compound & case & method & remark & overall DW propagation barrier across the defect site (easier direction) [eV] & largest overall uphill energy for the domain wall to get past the defect, harder of the two directions [eV] \\
\hline
N(O) substitutional point defect at the 180° domain wall with (010) wall plane in FE orthorhombic Pca2_1 Hf0.5Zr0.5O2 & tetragonal mode preserved across the wall, polar layers in registry, layered cation order along c, q = -1, defect at (0.25, 0.75, 0.25) in the nonpolar parent cell, 3-fold coordinated O site, one defect per 53 Å² of wall, wall motion with O remaining in its cation tetrahedron & HSE06 on r2SCAN+rVV10 geometries & not checked against measurements; the wall slides freely from some places; uncorrected for its images' field, which can attract the wall & 0.394 & 0.420 \\